Calculated properties

According to DFT-PBEsol, the (001) surface of MnFe2Ni3 (space group P2/m) (18.2 Å film) has a mean NN distance of 2.439 Å, a slab thickness d between the centres of the outermost atoms of 16.37 Å and a minimum interatomic distance of 2.419 Å.
According to DFT-PBE, the (001) surface plane of hübnerite (MnWO₄) (7.5 Å film) (remark: doubtful: it includes the strain energy of another functional's geometry) has a specific surface energy of 1.04 J/m2.
According to MACE-MPA-0 (machine-learned potential), the (10-10) surface plane of ZrTa₂C₃ (space group P-3m1) (11.0 Å film) has a specific surface energy of 3.36 J/m2.
According to DFT-PBEsol, the (110) surface plane of ordered Ge₀.₇₅Sn₀.₂₅ (space group C2/m) (11.9 Å film, hydrogen-capped) has a valence band maximum below the vacuum level of 4.39 eV.
According to DFT-PBEsol, the (001) surface plane of Ni₂AuSn (space group Cmcm) (4.3 Å film) has a work function φ of 4.66 eV.
At the DFT-PBEsol level, the point defect As_{Te} (site 2 of 2) in CsRbIn₂Te₄ (space group C2) (1 in 16) shows an energy of substitution of 1.65 eV.
According to revTPSS, SrCd2As2 (space group P-3m1) has a calculated band gap E_g of 0.37 eV.
At the PET-OMAD-S (machine-learned potential) level, Mo3WSi8 (space group Immm) shows a B_0 of 205 GPa.
According to revPBE+D3(BJ), the (110) surface of rock-salt RbH (space group Fm-3m) (6.3 Å film) has a specific surface energy of 0.41 J/m2.
According to GFN1-xTB (tight binding), Mo₃Se₅S (space group Cm) (remark: doubtful: it relaxed to a cell whose proportions differ from the given one's by over 8%) has a B_0 of 46 GPa.
According to LAK, Mo₂WO₉ (space group P-3m1) (remark: doubtful: it includes the strain energy of another functional's geometry) has a formation energy of -2.16 eV/atom.
At the MACE-MPA-0 (machine-learned potential) level, the point defect Sb_{Sn} (site 2 of 2) in MgZnSn₂O₆ (space group R3) (1 in 8) shows an energy of substitution of 0.80 eV.